Crystal, Space group, Case, Theory, Ionization energy [eV]
tetragonal GaRbF4, No. 119, "(100) facet, 3.7 Å thick", HSE06@PBE, 9.46